Computed values

## Cd₃SnO (cadmium tin oxide) (Pm3̄m)
SevenNet-0 (machine-learned potential) results
C11: 82.61 GPa
C12: 63.15 GPa
C44: -2.40 GPa

## La₂FeCdO₆ (lanthanum iron cadmium oxide) (R3̄)
PET-OMat-S (machine-learned potential) results
C11: 191.4 GPa
C12: 108.4 GPa
C13: 61.95 GPa
C33: 177.0 GPa
C44: 4.15 GPa

## HfCrIr6 (P4/mmm)
DFT-PBEsol results
C11: 597.0 GPa
C12: 137.3 GPa
C13: 235.8 GPa
C33: 514.4 GPa
C44: 258.4 GPa
isotropic Poisson ratio (VRH): 0.246

## ZrNbMn₂ intermetallic (P4/mmm)
SevenNet-0 (machine-learned potential) results
C11: 276.2 GPa
C12: 139.2 GPa
C13: 130.8 GPa
C33: 250.2 GPa
C44: -3.84 GPa